Computed values

hexagonal zinc(II) oxide [P6_3mc] (WZ, uniaxial strain ⊥ (0001), laterally clamped) was studied in DFT (r2SCAN), where its stiffness of the softest long-wavelength acoustic mode at a tensile strain of 12% equals 30.5 GPa.
VAl3 [I4/mmm] (D022 structure, in shear on (001) along [010], other stresses relaxed) was studied in DFT (r2SCAN) (remark: past the first instability in r2SCAN), where its effective elastic constant of the slowest sound wave at shear strain γ = 24.5% equals 2.7 GPa.
Within DFT (r2SCAN), Mo2C [Pbcn] (ζ-Fe2N-type structure, axes a < c < b, in shear on (010) along [100], other stresses relaxed) is found to have an effective elastic constant of the slowest sound wave at shear strain γ = 14% of 29.5 GPa.
Within DFT (r2SCAN), cubic gallium antimonide [F-43m] (under uniaxial strain perpendicular to (111), in-plane lattice parameters fixed) is found to have a stiffness of the softest long-wavelength acoustic mode at a tensile strain of 15% of 4.1 GPa.
cubic cadmium selenide [F-43m] ([111] tensile deformation with full transverse and shear relaxation) was studied in DFT (r2SCAN), where its stiffness of the softest long-wavelength acoustic mode at a tensile strain of 15% equals 5.2 GPa.
Al3Sc [Pm-3m] (L12 structure, in uniaxial strain normal to (100), lateral lattice held) was studied in DFT (r2SCAN), where its stiffness of the softest long-wavelength acoustic mode at a tensile strain of 9% equals 33.0 GPa and its stiffness of the softest long-wavelength acoustic mode at a tensile strain of 12% equals 4.0 GPa.
Within DFT (r2SCAN), cubic ruthenium monosilicide [Pm-3m] (under uniaxial strain perpendicular to (100), in-plane lattice parameters fixed) (remark: run without spin, though a magnetic state lies lower at the highest stress; past the first instability in r2SCAN) is found to have a stiffness of the softest long-wavelength acoustic mode at a tensile strain of 12% of 0.8 GPa, a stiffness of the softest long-wavelength acoustic mode at a tensile strain of 21% of -29.5 GPa and a stiffness of the softest long-wavelength acoustic mode at a tensile strain of 33% of -56.5 GPa.
cubic rhodium metal [Fm-3m] (under [110] uniaxial compressive stress) was studied in DFT (r2SCAN), where its smallest eigenvalue ρv² of the acoustic tensor under 8% compressive strain equals 83.8 GPa and its smallest eigenvalue ρv² of the acoustic tensor under 10% compressive strain equals 63.3 GPa.
Within DFT (r2SCAN), cubic silicon carbide [F-43m] (under [110] uniaxial compressive stress) is found to have a smallest eigenvalue ρv² of the acoustic tensor under 12% compressive strain of 24.4 GPa.
cubic platinum dialuminide [Fm-3m] (fluorite structure, uniaxial compression along [110], other stress components relaxed) was studied in DFT (r2SCAN) (remark: past the first instability in r2SCAN), where its smallest eigenvalue ρv² of the acoustic tensor under 6% compressive strain equals 8.4 GPa.
Within DFT (r2SCAN), cubic rhodium aluminide [Pm-3m] (pure shear stress on the (110) plane in the [001] direction) is found to have an effective elastic constant of the slowest sound wave at shear strain γ = 14% of 57.7 GPa.